Ba₄SiSeI₂ in P2/m, #10; r2SCAN+rVV10; volume per atom 41.5 Å^3/atom